DFT results

At the transition-state theory on r2SCAN+rVV10 level, tris(dimethylamino)(methyl)silane adsorbed on amorphous SiO2 with 4.1 OH per nm² (1.45 nm² cell, gas at 10 Pa) (remark: not checked against measurements; one patch of a glass that a learned potential made; the slab has a lower form) shows a log10(θ) at adsorption-desorption equilibrium for the intact molecule, 250 °C, reactions ignored of -4.8. At the transition-state theory on r2SCAN+rVV10 level, (2,4-dimethylpentadienyl)(ethylcyclopentadienyl)ruthenium adsorbed on a full inhibitor layer of butylphosphonic acid (bound by BuPO3H2 → PC4H10O3* + ½ H2; 5.7 per nm²), less one molecule per cell, on clean (0001) surface of ruthenium (at a gas pressure of 10 Pa, in a 1.57 nm² simulation cell) (remark: not checked against measurements; the reference layer relaxed to a lower form; with estimated vibrations) shows a log10(θ) at adsorption-desorption equilibrium for the intact molecule, 250 °C, reactions ignored of -10.3. At the transition-state theory on optB88-vdW//r2SCAN+rVV10 level, bis(cyclopentadienyl)ruthenium adsorbed on a full inhibitor layer of butanethiol (bound by BuSH → C4H9S* + ½ H2; 5.6 per nm²), less one molecule per cell, on bare TiN(100) (1.78 nm² cell, gas at 10 Pa) (remark: not checked against measurements; the reference layer relaxed to a lower form; with estimated vibrations) shows a log10(θ) at adsorption-desorption equilibrium for the intact molecule, 250 °C, reactions ignored of -6.8. According to transition-state theory on ωB97M-V//r2SCAN+rVV10, trimethoxy(phenyl)silane adsorbed on amorphous Si3N4 with 4.3×10¹⁴ cm⁻² NH2 and 4.3×10¹⁴ cm⁻² NH (at a gas pressure of 10 Pa, in a 1.16 nm² simulation cell) (remark: not checked against measurements; one patch of a glass that a learned potential made; the reference surface relaxed to a lower form; the slab has a lower form) has a log10(θ) at adsorption-desorption equilibrium for the intact molecule, 250 °C, reactions ignored of -4.9. According to transition-state theory on optB88-vdW//r2SCAN+rVV10, tricarbonyl(trimethylenemethane)ruthenium adsorbed on a full inhibitor layer of bis(dimethylamino)dimethylsilane (bound by SiMe2(NMe2)2 + H* → SiC4H12N* + C2H7N; 1.7 per nm²) on amorphous HfO2 with 6.7 OH per nm² (1.19 nm² cell, gas at 10 Pa) (remark: not checked against measurements; one patch of a glass that a learned potential made; with estimated vibrations) has a log10(θ) at adsorption-desorption equilibrium for the intact molecule, 250 °C, reactions ignored of -7.7. According to transition-state theory on optB88-vdW//r2SCAN+rVV10, pyridine adsorbed on clean (110) surface of tungsten (at a gas pressure of 10 Pa, in a 1.13 nm² simulation cell) (remark: not checked against measurements) has a log10(θ) at adsorption-desorption equilibrium for the intact molecule, 250 °C, reactions ignored of 0.0. According to transition-state theory on optB88-vdW//r2SCAN+rVV10, Mo(CO)6 adsorbed on a full inhibitor layer of acetylacetone (enol) (bound by Hacac → C5H7O2* + ½ H2; 3.3 per nm²), less one molecule per cell, on clean (110) surface of molybdenum (at a gas pressure of 10 Pa, in a 1.54 nm² simulation cell) (remark: not checked against measurements; with estimated vibrations) has a log10(θ) at adsorption-desorption equilibrium for the intact molecule, 250 °C, reactions ignored of -7.1. According to transition-state theory on rev-vdW-DF2//r2SCAN+rVV10, HfCl4 adsorbed on a full inhibitor layer of butylphosphonic acid (bound by BuPO3H2 + OH* → PC4H10O3* + H2O; 5.6 per nm²) on Cu2O(100) with 5.6×10¹⁴ cm⁻² bridging OH (copper native oxide model) (at a gas pressure of 10 Pa, in a 1.43 nm² simulation cell) (remark: not checked against measurements; with estimated vibrations) has a log10(θ) at adsorption-desorption equilibrium for the intact molecule, 250 °C, reactions ignored of -10.9. At the transition-state theory on optB88-vdW//r2SCAN+rVV10 level, (cyclopentadienyl)tris(dimethylamido)hafnium adsorbed on a full inhibitor layer of diethyl sulfide (bound by Et2S → C4H9S* + ½ H2; 2.7 per nm²), less one molecule per cell, on clean (111) surface of copper (at a gas pressure of 10 Pa, in a 1.48 nm² simulation cell) (remark: not checked against measurements; with estimated vibrations) shows a log10(θ) at adsorption-desorption equilibrium for the intact molecule, 250 °C, reactions ignored of -4.8. According to transition-state theory on rev-vdW-DF2//r2SCAN+rVV10, MoO2Cl2 adsorbed on a full inhibitor layer of chlorotrimethylsilane (bound by SiMe3Cl + H* → SiC3H9* + HCl; 2.7 per nm²), less one molecule per cell, on a-Al2O3 with a surface OH coverage of 7.2 per nm² (at a gas pressure of 10 Pa, in a 1.11 nm² simulation cell) (remark: not checked against measurements; one patch of a glass that a learned potential made; the slab has a lower form; with estimated vibrations) has a log10(θ) at adsorption-desorption equilibrium for the intact molecule, 400 °C, reactions ignored of -6.9.